clean Ru(0001) compared with amorphous Ta$_{2}$O$_{5}$ with an OH density of 4.7 nm⁻², initial uptake of bis(ethylcyclopentadienyl)ruthenium after the inhibitor trimethoxy(propyl)silane (100 Pa; a layer with a one-molecule gap in each cell wherever it stays), precursor at 10 Pa
functional: transition-state theory on rev-vdW-DF2//r2SCAN+rVV10 (no better than guessing on published processes)
remark: this method missed its lab check on sticking probabilities; first steps on ideal surfaces, not a film's selectivity; one patch of a glass that a learned potential made; the slab has a lower form; this approach missed its lab check on selectivity; uptake on Ta2O5 is rough
log10 of the ratio of the uptake rate on Ru(0001) to that on Ta$_{2}$O$_{5}$ at 250 °C: 15.8

N$_{2}$* on Co/Si-terminated CoSi$_{2}$(110)
functional: r2SCAN+rVV10//rev-vdW-DF2
remark: the same calculation in rev-vdW-DF2 missed its lab check on binding energies
Gibbs free energy change on adsorption (harmonic) at 200 °C and 10 Pa: 0.41 eV
Gibbs free energy change on adsorption (harmonic) at 300 °C and 10 Pa: 0.63 eV
Gibbs free energy change on adsorption (harmonic) at 400 °C and 10 Pa: 0.85 eV

gas-phase reaction EtCpH → EtCp + H, EtCpH: 1-ethylcyclopentadiene
functional: a collision-limit estimate on ωB97M-V//PBE0-D3(BJ) with Lindemann falloff
remark: not checked against measurements
upper bound on the rate constant as log10(k/s⁻¹), 300 °C, 100 Pa N$_{2}$: -13.6

reaction SiH3Cl* → SiH3* + Cl* on Si-terminated ZrSi2(021) (axes c < a < b)
functional: harmonic transition-state theory on RPBE//rev-vdW-DF2
remark: DFT didn't follow the whole path
log10(k$_{1}$/s⁻¹), forward step, T = 200 °C: 10.0
log10(k$_{1}$/s⁻¹), forward step, T = 300 °C: 10.3
log10(k$_{1}$/s⁻¹), forward step, T = 400 °C: 10.6
log10 of the reverse rate constant in s⁻¹ at 300 °C, per site at unit coverages: 0.0
log10 of the fraction of gas-phase collisions with the surface that lead to reaction at 300 °C: -6.3

unsupported 10-cation-layer (101) slab cleaved from ferroelectric o-Hf$_{0.5}$Zr$_{0.5}$O$_{2}$ (Pca21), polar axis c, Hf and Zr in alternate planes, bare
functional: PBEsol on r2SCAN+rVV10 geometries
remark: not checked against measurements
relative energy of the parent bulk polymorph, referenced to bulk monoclinic P21/c: 55.2 meV per cation
vacuum level of the positively polarized surface relative to the negatively polarized surface: -2.54 eV

non-crystalline In-Zn oxide of metal composition In:Zn = 1:2, Zn atom (bonded to 4 O; 3.83 Å from the defect) at an O vacancy (charge 0; the missing O was bonded to 1 In and 3 Zn; nearest metals In at 1.3 Å, Zn at 1.7 Å, Zn at 2.4 Å, Zn at 2.6 Å and Zn at 3.5 Å)
functional: LAK on r2SCAN geometries
remark: such values missed their lab check; a learned potential made the glass
nuclear quadrupole coupling constant C_Q of ⁶⁷Zn: -15.3 MHz

CH$_{2}$CHCCH(a) → CHCHCCH(a) + H(a) on the Ir(211) facet
functional: optB88-vdW//rev-vdW-DF2
remark: not checked against measurements
surface reaction energy ΔE, each adsorbate in its own cell: -0.12 eV

a-InGaZnO$_{4}$ obtained at a quenching rate of 270 K ps⁻¹, Ga atom (bonded to 4 O; 3.50 Å from the defect) at an O vacancy (charge 0; the missing O was bonded to 2 In and 1 Ga; nearest metals In at 1.7 Å, In at 1.8 Å, Ga at 2.4 Å, Ga at 3.5 Å and In at 3.7 Å)
functional: r2SCAN
remark: such values missed their lab check; a learned potential made the glass; includes a lasting rearrangement of the glass
⁷¹Ga quadrupolar coupling constant C_Q: 23.4 MHz
quadrupole asymmetry parameter η: 0.15

perovskite phase of BaSnO$_{3}$, stress-free, space group I4/mcm, pseudocubic axes a ≤ b ≤ c, single domain at 0 K and fixed strain
functional: PBEsol
remark: its symmetry isn't settled; the gap is narrow, which makes responses unsure
orientationally averaged static dielectric constant: 21.4
zero-frequency relative permittivity along a: 21.5
static relative permittivity along the b axis: 21.5
static permittivity ε$_{c}$: 21.2

aqueous half-reaction [Fe(C2H3O2)(H2O)5]²⁺ + e⁻ ⇌ [Fe(C2H3O2)(H2O)5]⁺, ligand, in any protonation state: acetate
functional: ωB97M-V/C-PCM//B3LYP-D4 with no outer waters and a literature proton hydration energy
remark: the same calculation in ωB97M-V/SMD missed its lab check
standard reduction potential vs. SHE: 1.80 V

amorphous In-Ga-Zn oxide (In:Ga:Zn = 5:1:6), H atom (neighbours In at 1.78 Å (which has 4 O); nearest O at 2.45 and 2.47 Å) at an O vacancy holding one H (charge 0; as H on metal; the missing O was bonded to 2 In and 2 Zn; nearest metals In at 2.0 Å, Zn at 2.0 Å, In at 2.2 Å, Zn at 2.7 Å and Ga at 3.6 Å)
functional: r2SCAN
remark: not checked against measurements; a learned potential made the glass; this form is never the stable one in HSE06
¹H Fermi contact hyperfine coupling: 69.9 MHz
principal ¹H hyperfine coupling constant of least magnitude: 68.7 MHz
middle eigenvalue of the ¹H hyperfine matrix (ordered by magnitude): 69.0 MHz
¹H hyperfine coupling tensor principal component (largest in magnitude): 71.9 MHz

the gas-phase dissociative ionization e⁻ + GeH3Et → GeH3 + C2H5⁺ + 2 e⁻
functional: B2GP-PLYP-D3(BJ)//ωB97X-D3(BJ)
remark: not checked against measurements
thermodynamic threshold (T = 0 K): 11.23 eV